KClF2 in R-3m, no. 166 | HSE06 | static ε_r 12.7